Calculated properties

* amorphous In-Ga-Zn oxide (In:Ga:Zn = 1:1:4), O atom (bonded to 1 Ga and 2 Zn; 3.26 Å from the defect) at interstitial H (charge -1; as a hydroxyl; nearest metals Ga at 2.5 Å, Zn at 2.6 Å, Zn at 2.6 Å, Zn at 2.9 Å and Ga at 2.9 Å): LAK on r2SCAN geometries (remark: such values missed their lab check; a learned potential made the glass; it may ionize in a larger cell; metals trap two of the electrons, and in HSE06 such forms are almost never as stable as charge +1) C_Q(¹⁷O) 4.57 MHz